## Zn2SnPbAs2Sb2 [C2, No. 5]
vdW-DF3-opt2 results
DOS within ~0.4 eV of EF: 0.155 states/eV per atom

## NbGaF3 [Pm-3m, No. 221]
vdW-DF3-opt1 results
volume per atom: 15 Å³ per atom

## CaMg2Pt [Cmcm]
vdW-DF2 results
formation energy: -0.8 eV/atom

## In6N2P3As [P3m1, No. 156]
r2SCAN meta-GGA results
VRH shear modulus G: 32.23 GPa
Hill-averaged Young's modulus: 84.82 GPa
elastic stiffness c11: 117.3 GPa
elastic stiffness c12: 56.94 GPa
elastic stiffness c13: 47.87 GPa
elastic stiffness c33: 152.9 GPa

## CdMnSe2 [Cm, No. 8]
DFT-LDA results
calculated band gap: 0.6 eV

## ordered Ti0.8Zr0.2Fe [P4/mmm, No. 123]
GGA-PBEsol results
volume per atom: 13 Å³ per atom

## Ti10Mn8FeCu [I4/mmm, No. 139]
GGA-PBEsol results
remark: doubtful
DOS within ~0.4 eV of EF: 1.056 states/eV per atom

## Ga7P5Sb2 [R3m, No. 160], under biaxial strain of -1.5% in the (10-10) plane
GGA-PBEsol results
strain along the (10-10) plane normal: 1.092 %

## Mn3CoFe6Ni6 [I4mm, No. 107], +3% axial strain along [001] at fixed cross-section
r2SCAN meta-GGA results
DOS within ~0.4 eV of EF: 0.669 states/eV per atom
electron spin polarization in an energy window around EF: -51.08 %
maximum atom-resolved spin moment: 3.653 μ_B
strain energy per atom: 8.204 meV atom⁻¹
uniaxial stress σ (positive in tension): 7.372 GPa

## Hf2Si3C2Ge3 [R3m, No. 160]
r2SCAN meta-GGA results
DOS within ~0.2 eV of EF: 0.445 states/eV per atom

## Ru2IrO6 [P-3m1, No. 164], under biaxial strain of -1.6% in the (0001) plane
r2SCAN meta-GGA results
DOS within ~0.2 eV of EF: 0.366 states/eV per atom
strain energy per atom: 5.685 meV atom⁻¹
average in-plane stress (tensile positive): -5.282 GPa

## α-oxygen (O)
rev-vdW-DF2 results
calculated band gap: 1.3 eV

## CrRu2 [C2/m], -2.4% biaxial strain in the (001) plane
r2SCAN meta-GGA results
volume per atom: 13 Å³ per atom

## Zr5Cu3 [P4/mmm]
PET-OMAD-S (machine-learned potential) results
formation energy: -0.1 eV/atom

## SnPbCd2Br4I4 [P-1, No. 2], under biaxial strain of +0.75% in the (100) plane
rVV10 results
conduction-band effective mass: 0.33 m_0

## Ga2Si2O7 [C2/m, No. 12], [001] axis strained uniaxially by -3.6%
HSE06+BSE results
real part of the complex refractive index at 589 nm with excitonic effects: 1.860